First-principles data

Within r²SCAN, monoclinic RuAsSe (P21, monoclinic) (remark: doubtful) is found to have a mean electron effective mass of 0.73 m_e.